Calculated properties

We ran EAM (force field) on MoTa₁₂W₅ (space group Cm) (middle pair) and found that its defect pairing energy (negative when pairing is favourable) is 0.000 eV. When Al₁₅GaHf₄Ti₄ (space group Cm) (well-separated dopants) is calculated with HSE06 (remark: doubtful: it includes the strain energy of another functional's geometry), the defect pairing energy (negative when pairing is favourable) is -0.010 eV.